First-principles data

formula	space group	functional	volume per atom [Å3/atom]
Cu5Sn3	P-6m2	PBE	17.4
TaBaSe2	P-6m2	PET-OMAD-S (machine-learned potential)	26.2